At the DFT (r2SCAN) level, tungsten substituting for gallium in zinc blende GaAs (lowest-energy configuration for each charge state) shows an elastic dipole P at charge -1, Fermi level at the valence band maximum, with Pij = P δij (positive for expansion of the host) of 1.3 eV.

According to DD-r2SCAN, gold substituting for silicon in 3C-SiC in F4̄3m, cubic (lowest-energy configuration for each charge state) (remark: the spin is unsure; not checked against measurements) has a triply degenerate eigenvalue of the elastic dipole tensor (q = 0, > 0 for dilatation of the crystal) of 12.9 eV.

According to DD-r2SCAN, silicon substituting for antimony in zinc blende GaSb in F4̄3m, cubic (lowest-energy configuration for each charge state) (remark: not checked against measurements) has an elastic dipole P at charge -1, Fermi level at the valence band maximum, with Pij = P δij (positive for expansion of the host) of -5.6 eV.

At the DD-r2SCAN level, a vacancy of Se in zinc-blende ZnSe in F-43m (in its lowest form at each charge) (remark: not checked against measurements) shows an elastic dipole P at charge +2, Fermi level at the valence band maximum, with Pij = P δij (positive for expansion of the host) of 9.9 eV.

At the DD-r2SCAN level, molybdenum substituting for gallium in zinc blende GaP (lowest-energy configuration for each charge state) (remark: not checked against measurements) shows an elastic dipole P at charge -1, Fermi level at the valence band maximum, with Pij = P δij (positive for expansion of the host) of 0.7 eV.

At the DD-r2SCAN level, tin substituting for aluminum in cubic AlAs (lowest-energy configuration for each charge state) (remark: not checked against measurements) shows an elastic dipole P at charge +1, Fermi level at the valence band maximum, with Pij = P δij (positive for expansion of the host) of 4.6 eV.

At the DFT-PBEsol level, interstitial Zn in cubic BAs in F-43m (in the lowest form on its migration path) (remark: not checked against measurements) shows an elastic dipole P at charge +2, Fermi level at the valence band maximum, with Pij = P δij (positive for expansion of the host) of 14.2 eV.

According to hybrid DFT (HSE06), tin substituting for cadmium in cubic CdTe (lowest-energy configuration for each charge state) (remark: not checked against measurements) has an elastic dipole P at charge +2, Fermi level at the valence band maximum, with Pij = P δij (positive for expansion of the host) of 4.3 eV.